First-principles data

α-GeTe, +1.5% biaxial (0001) strain at constant perpendicular cell length by PBEsol => hole mass (harmonic mean over directions) 0.168 m_e, energy relative to the unstrained cell 4.241 meV/atom, mean in-plane stress, positive in tension 1.759 GPa; vs measured: GeTe (R3m): hole mass 0.3 m_e (2e+20 carriers per cm³, density-of-states)
cubic Mn1 Ni1 Rh1 Sn1 (#216), +1% (111) biaxial strain by PET-OMat-S (machine-learned potential) => energy relative to the unstrained cell 2.568 meV/atom, mean in-plane stress, positive in tension 2.758 GPa
Nd3Mn2Ga5Sn4 (Immm) by PBE => volume 22 Å³ per atom
hexagonal Sb (#194) by LDA => bulk modulus 59 GPa; vs measured: Sb (R-3m): bulk modulus 41.1 GPa (298 K)
trigonal Hf1 O8 Si2 Sn1 (#143) by SevenNet-0 (machine-learned potential) => lowest optical phonon at the zone centre (negative if imaginary) -35.07 cm⁻¹
monoclinic ordered Na0.5Li1.5CO3 (#12) by HSE06@PBE => computed band gap 5.8 eV
hexagonal Pb1 Pt1 Th1 (#189), using the ThCoPb cell parameters by r2SCAN+rVV10 => density of states within about 0.2 eV of the Fermi level 0.788 states/eV per atom
orthorhombic Fe4 Ge4 Sc3 (#71) by PBE => formation energy -0.5 eV per atom